Computed values

Formula & Symmetry & Method & Birefringence δ & Refractive index \\
\hline
Mg(BF4)2 & P-3m1 & r²SCAN, of the electrons alone, at long wavelengths & 0.002 & 1.335 \\